Computed values

| crystal | system | method | remark | vertical level above valence band of bixbyite In2O3 (charge -2 to -1) [eV] | E(q = -1, geometry of q = -2) − E(q = -1, relaxed geometry) [eV] | ΔQ between the relaxed geometries of charge states -1 and -2 [amu^½ Å] |
|---|---|---|---|---|---|---|
| interstitial O near the interface of amorphous Al2O3 on bixbyite In2O3(001) | 1.9 Å into the amorphous Al2O3 from interface 2, bonded to 2 Al + 1 In at charge +2, bonded to 4 Al at charge -2 | HSE06 hybrid DFT | one site in one model; a metastable level; the glass itself may hold the carrier; the defect moves or rebonds away from this site; its depth differs with its charge; this method missed its lab check; includes rebonding | 0.59 | 1.74 | 13.8 |